First-principles data

Formula & Symmetry & Theory & Cell volume per atom [A^3/atom] \\
\hline
SmRh3C & Pm-3m & r2SCAN & 14.6 \\